With r2SCAN+rVV10, we obtain for C15H26Br2N2Zn (space group P1) an electron effective mass at 7° from [111] of 0.75 m0, a conduction-band effective mass at 11° from the a axis of 1.4 m0 and an electron effective mass at 15° from [01−1] of 14 m0.
With r2SCAN, we obtain for KLi2BO3 (space group Pnma) an a-axis electron effective mass of 0.52 m0, an electron mass parallel to the b-axis of 0.60 m0 and an effective mass of electrons along the crystallographic c axis of 0.65 m0.
Calculations on Ba2MoO5 (space group P1) with r2SCAN yield an a-axis electron effective mass of 3.2 m0 and an electron mass parallel to the b-axis of 9.4 m0.
With r2SCAN, we obtain for RbNpSbO6 (space group Imma) an a-axis electron effective mass of 0.96 m0, an electron mass parallel to the b-axis of 0.98 m0 and an effective mass of electrons along the crystallographic c axis of 1.1 m0.
With r2SCAN+rVV10, we obtain for C16H15FN2O4 (space group P-1) an electron effective mass at 9° from [011] of 15 m0.
With r2SCAN, we obtain for Na2MgCl4 (space group Pbam) an effective mass of electrons along the crystallographic c axis of 0.39 m0, an a-axis electron effective mass of 0.41 m0 and an electron mass parallel to the b-axis of 0.42 m0.
With r2SCAN, we obtain for SrSnSiO5 (space group C2/c) a me* at 2° from c of 0.41 m0, an electron mass parallel to the b-axis of 0.45 m0 and a conduction-band effective mass 2° off the bc-plane normal of 0.48 m0.
Calculations on PbMnInCl5 (space group C2/c) with r2SCAN+U+rVV10 yield an electron mass parallel to the b-axis of 0.76 m0, an electron effective mass along a direction 17° from the reciprocal axis c* of 0.99 m0 and a conduction-band effective mass at 17° from the a axis of 2.1 m0.
With r2SCAN+rVV10, we obtain for Ca3La2UP6 (space group C2/m) an electron mass parallel to the b-axis of 7.2 m0, an effective mass of electrons along the crystallographic c axis of 7.5 m0 and a me* (⊥ bc) of 9.2 m0.
With r2SCAN, we obtain for ZnAl2S4 (space group Pm) a me* at 9° from c of 0.26 m0, an electron mass parallel to the b-axis of 0.30 m0 and a conduction-band effective mass 9° off the bc-plane normal of 0.39 m0.
Calculations on TlCrGe2Br8 (space group P-3) with r2SCAN+U+rVV10 yield an in-plane (ab) electron effective mass of 1.7 m0 and an effective mass of electrons along the crystallographic c axis of 8.1 m0.
Calculations on BaLaAlSe4 (space group P2_1/m) with r2SCAN+rVV10 yield an electron effective mass at 8° from [10−1] of 0.51 m0, an electron mass parallel to the b-axis of 0.65 m0 and an electron effective mass at 22° from [101] of 0.84 m0.
Calculations on C6H3Ag2ClO4S (space group P2_1/c) with r2SCAN+rVV10 yield an electron mass parallel to the b-axis of 0.97 m0 and an effective mass of electrons along the crystallographic c axis of 1.1 m0.
With r2SCAN+U+rVV10, we obtain for MoO(AsO4) (space group P4/n) an in-plane (ab) electron effective mass of 9.3 m0 and an effective mass of electrons along the crystallographic c axis of 3.2 m0.
Calculations on C16H10CdCl2N10S2 (space group P-1) with r2SCAN+rVV10 yield a me* at 6° from b of 1.8 m0 and a conduction-band effective mass at 5° from the a axis of 6.7 m0.
Calculations on černýite (copper cadmium tin sulfide) with r2SCAN yield an in-plane (ab) electron effective mass of 0.11 m0 and an effective mass of electrons along the crystallographic c axis of 0.083 m0.